Compound  Symmetry  Theory  Result
HoScO2Cl2  Pmmn  r²SCAN+rVV10  formation energy -3.41 eV/atom
TcSb₂O₅  C2/m  DFT-r2SCAN  formation energy -1.39 eV/atom
YO(OH)  P-421m  DFT-PBE  V/N 10.7 Å3/atom
SrZnAsF  P4/nmm  DFT-r2SCAN  shear modulus 34.4 GPa; Young's modulus of elasticity 87 GPa